DFT results

Compound & Space group & Case & Functional & Result \\
\hline
BaLaNO & R3m & (0001)-plane biaxial strain: -2.4% & HSE06 hybrid DFT & volume 19.1 Å³ per atom \\
InGaCdO$_{4}$ & R3m & lattice parameters set to InGaZnO$_{4}$ values & DFT-LDA & electron effective mass 0.20 electron masses \\
Cs$_{3}$ScF$_{6}$ & Fm$\bar{3}$m & - & HSE06+BSE & binding energy of the lowest direct exciton 2.779 eV; energy of the lowest bright exciton 5.851 eV; refractive index at 589 nm with excitons 1.603 \\
CuAu-ordered Ga$_{2}$PAs & P$\bar{4}$m2 & (001)-plane biaxial strain: +1% & PET-OMat-S (machine-learned potential) & volume 22.5 Å³ per atom \\
Si3C2Ge & Cm & - & SevenNet-l3i5 (machine-learned potential) & formation energy 0.13 eV per atom \\
MoCrIr$_{6}$ & P4/mmm & ε_[100] = -3%, uniaxial & DFT (PBEsol) & magnetic moment 0.22 μB per atom \\
Nb$_{3}$Ti$_{2}$Mo$_{2}$ & R$\bar{3}$m & lattice parameters set to Nb$_{3}$W$_{2}$Mo$_{2}$ values & HSE06 hybrid DFT & theoretical band gap 0.00 eV \\
Sc2InGa2N5 & P-1 & P-1 order with 44% unlike pairs & DFT (PBEsol) & energy relative to the C2/m order -1.771 meV/atom \\